Computed values

Within DFT (r2SCAN), crystalline ZrAlN2 on amorphous Al2O3 (remark: a learned potential made the glass; this method failed its lab check) is found to have a WF_eff of 3.149 eV.